DFT results

SevenNet-l3i5 (machine-learned potential) gives Ag₂Rh₃Sb (P-3m1, no. 164) a formation energy per atom of -0.04 eV atom⁻¹.
SevenNet-l3i5 (machine-learned potential) predicts that RuY₂LiO₆ (P2₁/c, no. 14) (remark: not the ground state) has a formation energy per atom of -2.43 eV atom⁻¹.
r2SCAN+SOC predicts that Rb₄Sr₄AsPBi₂ (I4mm, no. 107) has a formation energy per atom of -0.88 eV atom⁻¹.
r²SCAN predicts that Nb₂Ti₂CN₃ (Amm2, no. 38) has a formation energy per atom of -1.12 eV atom⁻¹.
HSE06 predicts that GaBAsSb (Pmm2) (remark: doubtful: it includes the strain energy of another functional's geometry) has a formation energy per atom of 0.10 eV atom⁻¹.
HSE06 predicts that InLaS₂ (Pmma, no. 51) has a formation energy per atom of -1.15 eV atom⁻¹.
LDA predicts that Al₂TiIn₃Sb₆ (Pmm2, no. 25) (remark: doubtful: it includes the strain energy of another functional's geometry) has a formation energy per atom of -0.05 eV atom⁻¹.
LDA gives Zn₂HgCdS₄ (P-42m, no. 111) a formation energy per atom of -0.69 eV atom⁻¹.
HSE06 gives Y3AgAl3Ge2 (P-62m) a formation energy per atom of -0.70 eV atom⁻¹.
r²SCAN gives CdAuCuGeS₃Te (P1, no. 1) a formation energy per atom of -0.34 eV atom⁻¹.
LDA predicts that CsRbGeBr4 (I4mm) (remark: doubtful: it includes the strain energy of another functional's geometry) has a formation energy per atom of -1.53 eV atom⁻¹.
HSE06 predicts that CuInOS (R-3m, no. 166) (remark: doubtful: it includes the strain energy of another functional's geometry) has a formation energy per atom of -0.82 eV atom⁻¹.
PET-OMat-S (machine-learned potential) gives Al₂InFe₃ (P4/mmm, no. 123) a formation energy per atom of -0.08 eV atom⁻¹.
MS0 gives BiLiKRb (P2₁/m, no. 11) a formation energy per atom of -0.44 eV atom⁻¹.
r²SCAN gives zinc silicon phosphide (ZnSiP₂) (Cm, no. 8) a formation energy per atom of -0.35 eV atom⁻¹. In experiments on ZnSiP2 (I-42d), the formation enthalpy is -123.9 kJ/mol.
TPSS predicts that Al₂NP (Pmn2₁, no. 31) has a formation energy per atom of -0.80 eV atom⁻¹.
TM gives AlInAu₂S₂Se₂ (P1, no. 1) a formation energy per atom of -0.40 eV atom⁻¹.
GGA-PBEsol gives Ag₂Cu₂MgSr (P-3m1, no. 164) a formation energy per atom of -0.08 eV atom⁻¹.
r²SCAN predicts that MgGeTeO6 (P312) has a formation energy per atom of -1.79 eV atom⁻¹.
SOGGA gives Cd7S4Te3 (Imm2) a formation energy per atom of -0.44 eV atom⁻¹.
r²SCAN predicts that ordered AlP₀.₂Sb₀.₈ (Imm2, no. 44) has a formation energy per atom of -0.33 eV atom⁻¹.
LDA predicts that ordered PbSi₁.₅Ge₁.₅ (Cm, no. 8) (remark: doubtful: it includes the strain energy of another functional's geometry) has a formation energy per atom of 0.25 eV atom⁻¹.
HSE06 gives Sc3SbBi2 (P-3m1) a formation energy per atom of -0.96 eV atom⁻¹.
HSE06 gives Na₂RbAs (Fm-3m, no. 225) a formation energy per atom of -0.38 eV atom⁻¹.